First-principles data

* orthorhombic Pca2_1 HfO₂ with La and Y on 6.25% and 6.25% of the cation sites and compensating V_O on 3.12% of the O sites, cell and ions relaxed to zero stress, single Hf₂₈La₂Y₂O₆₂ SQS cell, single-domain state, 1 along the long axis, 3 along P measured from the fluorite phase: PBEsol (remark: not checked against measurements) stiffness matrix element C11 344 GPa, stiffness matrix element C22 369 GPa, stiffness matrix element C33 373 GPa, stiffness matrix element C23 133 GPa, stiffness matrix element C13 119 GPa, stiffness matrix element C12 144 GPa
* BaIn₂Pt in Cmcm, r²SCAN geometry, a < c < b setting: LAK + Boltzmann transport with a constant mean free path (remark: not checked against measurements) Δρ⊥/ρ0 (orbital, averaged over three axes, Bλ = 100 T·nm) 1.3 %, Δρ⊥/ρ0 (orbital, averaged over three axes, Bλ = 1000 T·nm) 35 %, ordinary (orbital) longitudinal magnetoresistance averaged over three axes at a field–mean-free-path product of 100 T nm 0.44 %, ordinary (orbital) longitudinal magnetoresistance averaged over three axes at a field–mean-free-path product of 1000 T nm 11 %
* interstitial N at the Σ3 (112)[1-10] symmetric tilt grain boundary in L12 Al3Sc, solute coverage of 1.22 nm⁻²: r2SCAN shortest N-Al contact 1.95 Å, shortest N-Sc contact 2.16 Å, change in grain boundary normal expansion with respect to the clean boundary -0.01 Å
* reaction Al(C2H5)(Cp)* → Al(Cp)* + C2H5* on Al/Co-terminated CoAl(110): rev-vdW-DF2 (remark: this method puts whole depositions too far uphill) ΔE_rxn (species adsorbed separately) 0.38 eV